Computed values

- Ru at the fcc Ir Σ7 (321)[$\bar{1}$11] symmetric tilt GB, 1 solute atom per 0.83 nm²: r2SCAN meta-GGA (remark: only its sign was checked against measurements) Rice-Wang change in the work of separation per solute atom (negative if embrittling) (solute at its most stable site on either fracture surface) -0.05 eV, change in the work of separation per area (solute at its most stable site on either fracture surface) -0.01 J/m²
- α-cristobalite SiO2(101) with 4.9 single silanols per nm², F atom (in CH3F4W; bonded to W; accepting an H bond from O; one of 4 alike) of the adsorbed product of the step O-WF5* + AlMe3 → O-WMeF4* + AlMe2F (earlier: WF6 binds at O-H and loses F as HF), coverage 0.61 per nm²: HSE06 ΔSCF on r²SCAN+rVV10 geometries (remark: not checked against measurements; the product may have lower forms) core-level F 1s binding-energy shift (relative to F bonded to W in gaseous WF6) -2.18 eV
- V_O close to the interface in SiO$_{2}$/Si(001) model 3, 0.9 Å into the Si from interface 1, total charge 0, reaction: among the atoms of Si-Si + NH3, a step that breaks N-H and forms Si-H: HSE06 hybrid DFT (remark: one path at one site in one model; not checked against measurements) energy of the initial state relative to the neutral site alone and NH3 in the gas -0.13 eV, energy of the final state relative to the neutral site alone and NH3 in the gas -0.46 eV
- reaction Rh(Me-amd)(CO)2* → Rh(Me-amd)(CO)* + CO* on Rh(111) precovered with 11.4 Al per nm², 1.57 nm² cell, Me-amd: N,N'-dimethylacetamidinate: harmonic transition-state theory on RPBE//rev-vdW-DF2 (remark: the surface itself rearranges; the layer rearranges into a higher form than its reference, and a lower one may exist; an adsorbed state may be short-lived; it may split as it lands; the layer has a lower arrangement that the search missed; the barrier may be far too high, as the path may not begin at the reactant's lowest pose; the search may have missed a lower arrangement of the layer; only an estimate, as no saddle converged; may be too fast, as any rise to the separated fragments isn't counted) log10 of the forward rate constant in s⁻¹ (200 °C) 4.7, log10 of the forward rate constant in s⁻¹ (300 °C) 6.0, log10 of the forward rate constant in s⁻¹ (400 °C) 7.0
- anatase TiO2 [I41/amd], Y on Ti's site, net spin 1 μB at charge 0 and 0 μB at charge -1: HISS (remark: the same atoms are lower as another defect; such values missed their lab check) relaxation energy (charge 0, from the geometry of charge -1) 1.67 eV, Huang Rhys factor (charge 0, from the geometry of charge -1) 41, effective phonon energy (charge 0, along the 0/-1 configuration coordinate) 37 meV, relaxation energy (charge -1, from the geometry of charge 0) 1.72 eV, Huang Rhys factor (charge -1, from the geometry of charge 0) 40, effective phonon energy (charge -1, along the 0/-1 configuration coordinate) 39 meV
- isolated Sn adatom on an unsupported 1T-PtSe$_{2}$ monolayer: r²SCAN+rVV10 (remark: such values missed their lab check) transition level above valence band (0/-1) 1.62 eV, transition level below conduction band (0/-1) -0.04 eV, transition level relative to the vacuum level (0/-1) -4.33 eV
- unsupported 6-cation-layer HfO$_{2}$ (001) slab cleaved from the tetragonal P42/nmc phase, reference cell for hkl: 3.6 × 3.6 × 5.2 Å, adsorbate loading per face: 2 HCl per 25 Å²: PBEsol on r²SCAN+rVV10 geometries (remark: not checked against measurements; the bare film is only metastable) energy change from the bare film (per HCl taken up, negative if favorable) -1.285 eV
- gallium nitride (GaN), magnesium-silicon pair ($\mathrm{Mg_{Ga}}$–$\mathrm{Si_{Ga}}$), charge 0, atom: Mg with 4 N at 2.02 to 2.09 Å, part of the defect: HSE06 ΔSCF on r²SCAN geometries (remark: such values missed their lab check, which had only other elements; the frozen core may make Mg's shifts 10 to 20% too large) core-level Mg 2p binding-energy shift (relative to Mg on Ga's site at charge -1) 0.60 eV
- 2-atom zinc nucleus on the clean InP(110) surface, best structure from the search, no reaction with the substrate: HSE06+D3(BJ)//r²SCAN+rVV10 (remark: the same calculation in r2SCAN+rVV10 missed its lab check; the intact adatom is only metastable) binding energy per atom against isolated adatoms (positive if bound) -0.07 eV, energy to detach one atom as an isolated adatom -0.15 eV
- α-Al2O3 [R-3c], N on O's site next to Zr on Al's site, charge +1, spin 1/2, about C1 symmetry, nucleus: Al with 5 O at 1.81 to 2.03 Å and 1 N at 1.93 Å, 1.93 Å from the atom with the most spin: DD-PBE0 on HSE06 geometries (remark: the isotropic part lacks core polarization) isotropic ²⁷Al hyperfine coupling a -23.7 MHz, axial ²⁷Al hyperfine coupling b (A∥ = a + 2b) 1.35 MHz
- gas-phase adduct of InF$_{3}$ with CH$_{3}$SH preceding protonolysis to In(CH$_{3}$S)F$_{2}$ and HF, 2S+1 = 1: PBE0-D3(BJ)//ωB97X-D3(BJ) (remark: not checked against measurements) enthalpy at 298 K relative to the separated reactants -105.6 kJ/mol
- monoclinic zirconia [P2$_{1}$/c], niobium-oxygen pair ($\mathrm{Nb_{Zr}}$–$\mathrm{O_{i}}$), charge -2, spin 1/2, about C1 symmetry, nucleus: Nb with 8 O at 2.04 to 2.39 Å, part of the defect and with the most spin: r²SCAN on HSE06 geometries (remark: transition-metal guests' couplings missed their lab check; the orbital term is left out, and may be large; in a test radical the isotropic part was over 25% off the all-electron value) axial ⁹³Nb hyperfine coupling b (A∥ = a + 2b) 87.6 MHz
- 4H-SiC(000$\bar{1}$) with a monolayer of H (one on each outermost C atom), etch step F2(g) → F (on a further H) + F (on the site's neighbour Si), with the surface's C-Si and C-H parted, which frees HF (the first reaction of F2 near the C-Si back bond of (*Si)3CH), 0.98 nm² slab model: RPBE//r²SCAN+rVV10 (remark: not checked against measurements; on the hexagonally stacked one of this polytype's two terraces; the path was followed in a higher electronic state) reaction energy (from the separated reactants to the product) -2.60 eV
- gas-phase ion-pair formation e⁻ + MoCl(NCMe)2 → MoCl(NCMe)⁻ (rearranged) + MeCN⁺ + e⁻, NCMe: acetonitrile: r²SCAN-D4//ωB97X-D3(BJ) (remark: not checked against measurements) thermochemical threshold energy at 0 K 12.27 eV
- amorphous In-Ga-Zn oxide (In:Ga:Zn = 5:1:6), O atom (of a hydroxyl; neighbours In at 2.24 Å (which has 6 O), In at 2.25 Å (5 O), Zn at 2.27 Å (5 O); H at 0.970 Å; 0.97 Å from the defect) at interstitial H (charge +1; as a hydroxyl; nearest metals In at 2.6 Å, In at 2.6 Å, Zn at 2.7 Å, Zn at 2.7 Å and In at 3.0 Å): r²SCAN ΔSCF (remark: a learned potential made the glass; without the cell's charged background, about 0.2 eV higher per unit of positive charge) core-level O 1s binding-energy shift (relative to its element's mean in the defect-free film) 1.30 eV
- B migration at Mo(100) (toward the bulk), B coverage 1.3 atoms/nm², from the most stable surface site to the most stable subsurface site up to 2.15 Å deep: RPBE + harmonic transition-state theory on rescaled rev-vdW-DF2 geometries and vibrations (remark: not checked against measurements; the saddle leads to a state with a displaced host atom) log10 of the rate constant in s⁻¹ (200 °C) -9.3, log10 of the rate constant in s⁻¹ (300 °C) -5.4, log10 of the rate constant in s⁻¹ (400 °C) -2.6
- reaction Ni(iPr-amd)2* → Ni(iPr-amd)* + iPr-amd* on Ni/Si-terminated NiSi(111) precovered with 2.6 Si per nm², 1.54 nm² cell, iPr-amd: N,N'-diisopropylacetamidinate: harmonic transition-state theory on rev-vdW-DF2 (remark: this method missed its lab check on clean surfaces' barriers; the surface itself rearranges; the layer rearranges into a higher form than its reference, and a lower one may exist; the path may rise further; only an estimate, as no saddle converged; may be too fast, as any rise to the separated fragments isn't counted) log10 of the forward rate constant in s⁻¹ (200 °C) -3.4, log10 of the forward rate constant in s⁻¹ (300 °C) -0.4, log10 of the forward rate constant in s⁻¹ (400 °C) 1.7
- amorphous In-Ga-Zn-O (In:Ga:Zn = 1:3:6), O atom (bonded to 1 In and 3 Zn at 1.98 to 2.18 Å), defect-free, melt-quenched sample 8: r²SCAN with semicore states (remark: such values missed their lab check; a learned potential made the glass) quadrupole coupling C_Q of ¹⁷O 4.88 MHz
- BaTiO$_{3}$ perovskite (2 Nd_Ba + 1 Ba vacancy per 8 f.u.), most favorable arrangement found, cell and ions relaxed, space group P4mm, referred to pseudo-cubic axes a ≤ b ≤ c: PBEsol on r²SCAN+rVV10 geometries (remark: this method missed its lab check) optical permittivity along a 6.44, optical permittivity along b 6.44, optical permittivity along c 5.86
- cubic diamond (carbon), sodium at a substitutional site, charge -2, spin 1/2, about C3v symmetry, nucleus: C with 4 C at 1.54 to 1.56 Å, 3.83 Å from the atom with the most spin, mean of 3 alike: HSE06 hybrid DFT isotropic ¹³C hyperfine coupling a 6.38 MHz, axial ¹³C hyperfine coupling b (A∥ = a + 2b) 0.55 MHz, net spin on the atom (in its Voronoi cell) 0.003 electrons, net s spin on the atom (in its PAW sphere) 0.001 electrons, net p spin on the atom (in its PAW sphere) 0.001 electrons
- C2H6 adsorbed on Si(111), with one Cl on each top Si atom, coverage 0.87 per nm², intact: rev-vdW-DF2//r²SCAN+rVV10 (remark: not checked against measurements) adsorption energy (negative if bound) -0.15 eV
- uncovered (110) surface of SnO$_{2}$ with the rutile structure, ordered monolayer of the phosphonic acid C11H25O3P (R-PO(OH)2 → RPO3H* + H*, R = undecyl, H* on a surface anion), 4.66 × 10¹⁴ molecules/cm², 2 per cell: BEEF-vdW on rev-vdW-DF2 geometries (remark: not checked against measurements; sensitive to the slab's thickness; not every molecule is bonded to the surface; a proton has passed between the heads, so the equation gives their average form) reaction energy per molecule (from the uncoated surface and the gas, negative if favourable) -2.70 eV
- GaAs [F-43m], N on As's site at the As core of the 90° Shockley partial, Burgers vector 1/6⟨112⟩, line along ⟨110⟩, glide plane (111), core structure: glide set, with the double-period reconstruction, one defect per 16.0 Å of line: dielectric-dependent r²SCAN hybrid on r²SCAN geometries (remark: the same calculation in r2SCAN missed its lab check in Si) binding energy to the dislocation (positive if they attract, charge 0) 0.93 eV
- amorphous In-Ga-Zn-O (In:Ga:Zn = 2:3:1), Zn atom (bonded to 4 O and 1 H; to 4 O without the defect; 1.92 Å from the defect) at an O vacancy holding one H (charge +1; as H on metal; the missing O was bonded to 1 In, 1 Ga and 1 Zn; nearest metals In at 1.7 Å, Zn at 2.1 Å, Ga at 2.4 Å, In at 3.2 Å and In at 3.4 Å): r2SCAN meta-GGA (remark: such values missed their lab check; a learned potential made the glass; includes a lasting rearrangement of the glass) quadrupole coupling C_Q of ⁶⁷Zn 13.1 MHz, field-gradient asymmetry η 0.79